We ran SOGGA on Sr2CaPt6PdB2 (C2/m) and found that its density of states within about 0.4 eV of the Fermi level is 0.247 states/eV per atom.

When the (100) surface of beta-RbCrCl3 (12.0 Å film) is calculated with hybrid DFT (HSE06) (remark: not the ground state), the calculated band gap is 3.07 eV.

We ran hybrid DFT (HSE06) on hafnium cobalt tin antimonide (Hf8Co4SnSb3) (Cm) and found that its density of states within about 0.4 eV of the Fermi level is 0.455 states/eV per atom.

We ran PET-OMat-S (machine-learned potential) on Pd9PtAl4 intermetallic (P1) (close pair) and found that its interaction energy of the pair (negative for attraction) is 0.142 eV.

When AgCu3Al6 (P3m1) is calculated with DFT (r2SCAN), the lattice constant a is 4.160 Å and the lattice constant c is 10.21 Å.

We ran LC-ωPBE on PbSnSTe (P-1) (remark: doubtful: the k-mesh, or the interpolation on it, may be too coarse) and found that its calculated widest gap near the Fermi level is 2.570 eV and its calculated gap between filled and empty levels is 2.570 eV.

We ran hybrid DFT (HSE06) on the (101) surface of Nb8Au (I4/mmm) (12.7 Å film) and found that its work function is 3.62 eV.

We ran HSE06+D3(BJ) on HfTaTeSSe2 (C2/m) (remark: doubtful: it includes the strain energy of another functional's geometry) and found that its energy of mixing from HfTaS2Se2 and HfTaTe2Se2 in the P2/m structure is 12.07 meV/atom.

We ran DD-RSH-CAM on rubidium potassium iridium hydride (RbK2IrH6) (Fm-3m) and found that its calculated widest gap near the Fermi level is 6.494 eV and its calculated gap between filled and empty levels is 6.494 eV.

We ran PET-MAD-S 1.6+D3(BJ) (machine-learned potential) on AtBr2Cl (Cmc21) and found that its volume is 33.5 Å³ per atom.

We ran r2SCAN+D3(BJ) on a neutral calcium interstitial in CaPS3 (R-3) (40-atom cell) (remark: doubtful: the moment doesn't fit the electron count, so bands are partly filled on this k-mesh) and found that its net spin moment of the cell is 1.111 μB and its largest spin moment on one atom is 0.027 μB.

When the (111) surface of hafnium indium sulfide (Hf6In2S) (Fm-3m) (5.3 Å film) is calculated with DFT (r2SCAN), the mean distance to the nearest neighbour is 2.585 Å, the distance between the film's outermost nuclei is 2.715 Å and the shortest distance between two atoms is 2.409 Å.

We ran hybrid DFT (HSE06) on a neutral arsenic vacancy defect (site 3 of 3) in Al6As5Sb (R3) (48-atom cell, from the pure elements) (remark: doubtful: it includes the strain energy of another functional's geometry) and found that its formation energy is 4.37 eV.

When the (11-20) surface of Ti4AlSiN2 (P-6m2) (5.9 Å film) is calculated with DFT-LDA, the work function is 3.64 eV.

We ran r2SCAN+rVV10 on lead substituting for indium in Zr2AgIn intermetallic (I4/mmm) (1 in 8) and found that its density of states within about 0.4 eV of the Fermi level is 0.893 states/eV per atom.

We ran DFT (r2SCAN) on the (101) surface of copper aluminum selenide (P42/m) (8.3 Å film) and found that its mean distance to the nearest neighbour is 2.278 Å, its distance between the film's outermost nuclei is 7.329 Å and its shortest distance between two atoms is 2.239 Å.